First-principles data

Crystal, Space group, Case, Method, Remark, Result
β-Ga2O3, C2/m, "Gd on Ga's site, octahedral Ga site, neutral, 1e20 defects/cm³", r2SCAN + T-matrix and Boltzmann transport, this method missed its lab check, mean phonon-defect scattering rate (1.5 THz) 15 ns⁻¹; mean phonon-defect scattering rate (2 THz) 140 ns⁻¹; mean phonon-defect scattering rate (3 THz) 110 ns⁻¹; mean phonon-defect scattering rate (4 THz) 67 ns⁻¹; mean phonon-defect scattering rate (6 THz) 65 ns⁻¹
wurtzite GaN, P63mc, "Pd on Ga's site, neutral, 3 unpaired electrons, 1e20 defects/cm³", r2SCAN + T-matrix and Boltzmann transport, this method missed its lab check; leaves out scattering by the defect's spin or reorientation, mean phonon-defect scattering rate (1 THz) 0.058 ns⁻¹; mean phonon-defect scattering rate (1.5 THz) 0.41 ns⁻¹; mean phonon-defect scattering rate (2 THz) 2.2 ns⁻¹; mean phonon-defect scattering rate (3 THz) 140 ns⁻¹; mean phonon-defect scattering rate (4 THz) 55 ns⁻¹; mean phonon-defect scattering rate (6 THz) 47 ns⁻¹
ZnInGaO4, R3m, "Pb on Ga's site, ordered model, charge +1, no free-carrier scattering, 1e20 defects/cm³", r2SCAN + T-matrix and Boltzmann transport, "this method missed its lab check on dopants that give free carriers; the defect's scattering is probably a little low; the real, disordered material conducts heat much less well", mean phonon-defect scattering rate (0.5 THz) 0.033 ns⁻¹; mean phonon-defect scattering rate (1 THz) 0.71 ns⁻¹; mean phonon-defect scattering rate (1.5 THz) 6.9 ns⁻¹; mean phonon-defect scattering rate (2 THz) 47 ns⁻¹; mean phonon-defect scattering rate (3 THz) 59 ns⁻¹; mean phonon-defect scattering rate (4 THz) 37 ns⁻¹
wurtzite ZnO, P63mc, "Rh on Zn's site, neutral, 3 unpaired electrons, 1e20 defects/cm³", r2SCAN + T-matrix and Boltzmann transport, this method missed its lab check; leaves out scattering by the defect's spin or reorientation, mean phonon-defect scattering rate (1.5 THz) 32 ns⁻¹; mean phonon-defect scattering rate (2 THz) 120 ns⁻¹; mean phonon-defect scattering rate (3 THz) 36 ns⁻¹; mean phonon-defect scattering rate (4 THz) 39 ns⁻¹
AlN, -, "Ru in an interstitial position, 1×10²⁰ cm⁻³ of defects in the +2 charge state, neglecting phonon-carrier scattering", r2SCAN + T-matrix and Boltzmann transport, this method missed its lab check on dopants that give free carriers; the defect's scattering is probably a little low, mean phonon-defect scattering rate (2 THz) 2.2 ns⁻¹; mean phonon-defect scattering rate (3 THz) 14 ns⁻¹; mean phonon-defect scattering rate (4 THz) 56 ns⁻¹; mean phonon-defect scattering rate (6 THz) 240 ns⁻¹; mean phonon-defect scattering rate (8 THz) 150 ns⁻¹; mean phonon-defect scattering rate (12 THz) 200 ns⁻¹
rutile SnO2, P42/mnm, "Al on Sn's site, neutral, 1 unpaired electron, 1e20 defects/cm³", r2SCAN + T-matrix and Boltzmann transport, this method missed its lab check; leaves out scattering by the defect's spin or reorientation; sensitive to a small gap between the defect's levels, mean phonon-defect scattering rate (1.5 THz) 2.8 ns⁻¹; mean phonon-defect scattering rate (2 THz) 8.5 ns⁻¹; mean phonon-defect scattering rate (3 THz) 89 ns⁻¹; mean phonon-defect scattering rate (4 THz) 81 ns⁻¹; mean phonon-defect scattering rate (6 THz) 110 ns⁻¹; mean phonon-defect scattering rate (8 THz) 140 ns⁻¹
4H-SiC, -, "Ca replacing C, 4H, hexagonal C site, q=+3, 1 unpaired e⁻, Ca displaced from the lattice site, 1·10²⁰ defects per cm³, free-carrier scattering neglected", PBEsol (partly with r2SCAN force constants) + T-matrix and Boltzmann transport, "the same calculation in r2SCAN missed its lab check on dopants that give free carriers; the defect's scattering is probably a little low; leaves out scattering by the defect's spin or reorientation; rough, as its electronic state depends on the k-points", mean phonon-defect scattering rate (2 THz) 1.9 ns⁻¹; mean phonon-defect scattering rate (3 THz) 260 ns⁻¹; mean phonon-defect scattering rate (4 THz) 48 ns⁻¹; mean phonon-defect scattering rate (6 THz) 170 ns⁻¹; mean phonon-defect scattering rate (8 THz) 200 ns⁻¹; mean phonon-defect scattering rate (12 THz) 180 ns⁻¹